DFT (PBE) run on La3YO6 (R-3), -3% biaxial strain in the (0001) plane, other dimensions held finished: calculated band gap = 3.93 eV
DFT (PBE) run on KRbCu2F6 (Fm-3m) finished: calculated band gap = 0.00 eV
GW (G0W0 from PBE) run on AsF5 (I4/m), -0.5% biaxial strain in the (001) plane finished: calculated band gap = 7.70 eV
HSE06@PBE run on NaAgClBr (R3m), +0.75% biaxial strain in the (0001) plane finished: calculated band gap = 3.61 eV